DFT results

Crystal  Symmetry  Case  observed  Method  Remark  Result
HfZrS4  #119  -  -  SevenNet-0+D3(BJ) (machine-learned potential)  -  bulk modulus 54 GPa
AuAlTe2  #187  under 2 GPa pressure  -  LDA  -  calculated band-gap energy 0.00 eV
BiSbTe3  -  two-dimensional (2D) nanosheet, +1.5% in-plane biaxial strain  -  PBEsol  -  average distance from each atom to its closest neighbor 3.047 Å; thickness excluding van der Waals radii 7.308 Å; shortest Bi–neighbor distance in the first coordination shell 3.045 Å; largest Bi–ligand distance in the first coordination shell 3.229 Å
Fe2GaSi  #187  -  -  PBEsol  -  density of states within about 0.4 eV of the Fermi energy 0.541 states/eV per atom; degree of spin polarisation around EF -41.79 %; largest on-site spin moment 1.534 μ_B
TiVO4  #14  -1.5% equibiaxial strain in (001)  -  TPSS  -  magnetic moment per atom 0.17 μB per atom
FeBr2  -  sheet, +1% biaxial strain in its plane  -  PBEsol  -  lowest zone-center optical phonon frequency (negative if imaginary) 91.97 cm-1
NbWSSe3  #156  -  -  r2SCAN+rVV10  -  density of states within about 0.4 eV of the Fermi energy 0.394 states/eV per atom
GeSiP2Cl2  Pmm2  -  -  optB86b-vdW  -  density of states within about 0.2 eV of the Fermi energy 0.340 states/eV per atom
rock-salt silicon carbide  #225  -  SiC (phase not stated): shear modulus 200 GPa (ceramic), Poisson's ratio 0.19 (ceramic, sintered); SiC (α, P63mc): Young's modulus 414 GPa (ceramic)  PET-MAD-S 1.6 (machine-learned potential)  -  Hill shear modulus 251.6 GPa; VRH-averaged elastic modulus E 566.5 GPa; single-crystal elastic constant C11 444.0 GPa; single-crystal elastic constant C12 156.5 GPa; single-crystal elastic constant C44 365.9 GPa; Hill-averaged Poisson ratio 0.126
MoSeS  C2/m  -2% biaxial strain in the (100) plane  -  PBE+D3(BJ)  doubtful  CBM effective mass 0.48 mₑ
LiAg2BN2  #139  -  -  PBEsol  -  unit-cell parameter a 3.939 Å; c lattice constant 10.54 Å; crystal density 5.311 g/cm^3; average distance from each atom to its closest neighbor 1.921 Å
zinc-blende GaP  F-43m  -  Poisson's ratio 0.31 (single crystal), Knoop hardness 950 kgf/mm², or 9.32 GPa (25 g load, orientation-dependent), longitudinal speed of sound 6.32 km/s (298 K), transverse speed of sound 3.75 km/s, Debye temperature 445 K (cubic, 300 K)  r²SCAN  -  Hill-averaged Poisson ratio 0.236; Vickers hardness (empirical model) 8.670 GPa; aggregate compressional wave velocity VP 6.337 km/s; aggregate shear-wave velocity VS 3.726 km/s; θD from elastic constants 451.4 K
CuAu-type InGaAs2  -  +1.5% uniaxial deformation along [110]  -  PET-MAD-S 1.6 (machine-learned potential)  -  lowest zone-center optical phonon frequency (negative if imaginary) 66.94 cm-1
HgZnSSe  #160  -3.6% [0001] uniaxial strain, lateral dimensions fixed  -  LDA  -  total energy per atom referenced to zero strain 12.26 meV per atom; stress along the uniaxial loading direction (positive for tension) -4.861 GPa
β-H2CdO2  -  -2.4% equibiaxial strain in (0001)  unstrained H2CdO2 (CdI2 type, P-3m1): a = 3.48, c = 4.67 Å; unstrained H2CdO2 (P-3m1): density 4.79 g/cm³ (given as specific gravity)  PBE+D3(BJ)  -  unit-cell parameter a 3.468 Å; c lattice constant 4.677 Å; crystal density 4.991 g/cm^3; average distance from each atom to its closest neighbor 1.242 Å; shortest O–neighbor distance in the first coordination shell 0.975 Å; largest O–ligand distance in the first coordination shell 0.975 Å
PtAg  #221  -  -  PBEsol  -  crystal density 15.95 g/cm^3; average distance from each atom to its closest neighbor 2.736 Å; unit-cell parameter a 3.159 Å; minimum Pt–neighbor distance d_min 2.736 Å
TaWS4  #187  -  -  rVV10  -  lowest zone-center optical phonon frequency (negative if imaginary) 20.92 cm-1
YSc2InN4  #25  -  -  PET-OMAD-S (machine-learned potential)  -  volume 12.3 Å³/atom
W2N (ditungsten nitride)  #166  -  -  PBE  -  volume 12.3 Å³/atom
Ga3PSb2  #44  -  -  PBE  -  crystal density 5.028 g/cm^3; average distance from each atom to its closest neighbor 2.493 Å; unit-cell parameter a 4.225 Å; b lattice parameter 12.67 Å; c lattice constant 5.968 Å; ⟨dNN⟩ (P site, 4-fold coordination) 2.434 Å
HfNb2TiO8  Cmm2  +3% biaxial strain in the (010) plane  -  PBEsol  doubtful  degree of spin polarisation around EF 57.44 %
InGa2Al3P6  Pm  +1% biaxial strain in the (010) plane  -  PBE  doubtful  CBM effective mass 0.40 mₑ
Li2In3Sn2Pb  Pmmm  +1.5% biaxial strain in the (001) plane  -  PBE  -  unit-cell parameter a 4.601 Å; b lattice parameter 4.787 Å; c lattice constant 9.153 Å; crystal density 6.613 g/cm^3; average distance from each atom to its closest neighbor 3.223 Å; shortest Pb–neighbor distance in the first coordination shell 3.308 Å
Cu2O (copper(I) oxide)  #166  +1.2% uniaxial deformation along [1-100]  -  PBEsol  -  lowest zone-center optical phonon frequency (negative if imaginary) 73.61 cm-1